Computed values

titanium trialuminide in I4/mmm, No. 139, Ti_Al-V_Al pair, D022 structure
functional: r2SCAN
remark: this method missed its lab check on diffusion in compounds; its lowest form is Ti vacancy plus 2 × Ti on Al's site; uses lower magnetic states in which it wasn't relaxed
migration barrier (in the basal plane): 1.57 eV
activation energy of diffusion, formation plus migration (in the basal plane, stoichiometric crystal at 300 °C): 4.87 eV
saddle-point energy relative to the unreconstructed defect (in the basal plane): 1.29 eV
migration barrier (along c): 2.04 eV
activation energy of diffusion, formation plus migration (along c, stoichiometric crystal at 300 °C): 5.34 eV
migration barrier counted from the lowest metastable state on its path (along c): 1.76 eV

calcium disilicide in R-3m, No. 166, Ca_Si-V_Si pair
functional: r2SCAN
remark: this method missed its lab check on diffusion in compounds; a lower path may exist; may not be converged with the cell's size
migration barrier (along c): 4.54 eV
activation energy of diffusion, formation plus migration (along c, stoichiometric crystal at 300 °C): 7.34 eV

diamond (carbon), Ga_{i} diffusion, path: the lowest for long-range travel along one line, charge +1
functional: r2SCAN
migration barrier: 3.56 eV

the Si adatom on Rh-terminated Pnma Rh2Si(100), ideal cut, lowest-energy termination
functional: r2SCAN
remark: this method missed its lab check on pure metals' adatoms
migration barrier (along [010]): 1.11 eV
activation energy of diffusion, formation plus migration (along [010], stoichiometric crystal at 300 °C): 2.55 eV
migration barrier (across [010]): 1.27 eV
activation energy of diffusion, formation plus migration (across [010], stoichiometric crystal at 300 °C): 2.71 eV